Calculated properties

MgSiO2(OH)2 [P21/c] by r²SCAN+rVV10 -> net magnetization 0.00 μB/atom
lanthanum sulfide bromide [P6_3mc, No. 186] by r²SCAN+D4 -> mass density 4.11 g cm⁻³, decomposition energy ΔEd (compound minus competing phases) 164 meV per atom; vs observed: LaSBr (CeSI type, orthorhombic, Pbca): density 4.72 g/cm³ (X-ray density)
Ga1 Ir1 Mg2 [Fm-3m, No. 225] by DFT-r2SCAN -> average volume per atom 15.8 Å³/atom
NaSrSb [P-62m] by DFT-PBE -> average volume per atom 32.4 Å³/atom
O6 Sb1 Tl1 W1 [Ima2, No. 46], temperature: 1200 by PET-MAD, by heating in classical dynamics -> first structural phase transition temperature (change in average-structure symmetry, MD with a universal MLIP) 712 K
Cs5AuSn4 [R-3], no spin by DFT-r2SCAN -> enthalpy of formation -0.33 eV/atom
Hf1 N2 Zn1 [Pmc2_1, No. 26] by DFT-r2SCAN -> net magnetization 0.00 μB/atom
Li1 Te1 Tl1 [Cmcm, No. 63] by r²SCAN+rVV10 -> mass density 6.97 g cm⁻³, cohesive energy 2.88 eV/atom
F1 O3 V2 [C2/m, No. 12] by r²SCAN+U -> maximum atomic magnetic moment μ_max 1.47 μ_B, μ0M 0.55 T, FM stabilisation energy against the most favourable competing order 4.9 meV per magnetic atom
Ba2 Si3 Zn1 [P6/mmm, No. 191] by DFT-r2SCAN -> enthalpy of formation -0.50 eV/atom
As1 Rb3 Te4 [I-43m, No. 217] by r²SCAN+rVV10 -> mass density 4.31 g cm⁻³, decomposition energy ΔEd (compound minus competing phases) 71 meV per atom, cohesive energy 2.68 eV/atom
F4 O2 P1 Sb1 [P-1, No. 2] by r²SCAN+D4 -> average volume per atom 15.2 Å³/atom
N3 Tc4 [I4/mmm, No. 139] by DFT-r2SCAN -> enthalpy of formation 0.20 eV/atom
F3 H1 Mn2 O1 [Pm, No. 6] by r²SCAN+U+rVV10 -> average volume per atom 11.3 Å³/atom
Pt3 Sb2 Ti3 Zn1 [P3m1, No. 156] by DFT-r2SCAN -> net magnetization 0.00 μB/atom
potassium peroxide [Immm, No. 71] by r²SCAN+rVV10 -> net magnetization 0.00 μB/atom